compound & symmetry & theory & remark & result \\
\hline
Y$_2$RuSi & P2$_1$/m, no. 11 & DFT-r2SCAN & - & ΔE$_f$ -0.6 eV per atom \\
Tb$_2$Fe$_{17}$C$_3$ & R$\bar{3}$m, no. 166 & DFT-r2SCAN & - & NN Fe–C separation 1.89 Å; NN Fe–Fe separation 2.41 Å; NN Tb–C separation 2.52 Å \\
TiNbSi & P-62m & DFT-r2SCAN & - & magnitude of C$_Q$(Nb) 22.9 MHz; highest Nb NQR frequency 3.60 MHz \\
V4WRu & Cmmm & DFT-r2SCAN & - & mean V Bader volume 11.1 Å3; mean W Bader volume 18.5 Å3; mean Ru Bader volume 18.7 Å3 \\
C14 Laves phase YRe$_2$ & - & DFT-r2SCAN & metallic, and in good metals electrons carry most of the heat & B/G 3.91; longitudinal speed of sound 4.57 km s⁻¹; shear-wave speed c$_s$ 1.99 km s⁻¹; mean sound speed 2.25 km s⁻¹; Debye temp. 253 K; κ$_{min}$ 0.68 W/(m·K) \\
BaRuGe & P4/nmm, no. 129 & r²SCAN+rVV10 & - & mean Ba Bader volume 31.5 Å3; mean Ru Bader volume 19.4 Å3; mean Ge Bader volume 24.8 Å3 \\
La$_2$CoCu & Amm2, no. 38 & DFT-r2SCAN & - & Bader partial charge averaged over La sites 1.09 e; Bader partial charge averaged over Co sites -1.12 e; Bader partial charge averaged over Cu sites -1.05 e \\
Ca$_2$Cu$_4$GaSn$_3$ & P$\bar{4}$m2, no. 115 & DFT-r2SCAN & - & V$_{zz}$(Ca) 1.00 ×10²¹ V/m²; Ca quadrupolar asymmetry parameter η$_Q$ 0.26; magnitude of C$_Q$(Ca) 0.988 MHz; highest Ca NQR frequency 0.210 MHz; V$_{zz}$(Ga) -4.33 ×10²¹ V/m²; Ga quadrupolar asymmetry parameter η$_Q$ 0.00 \\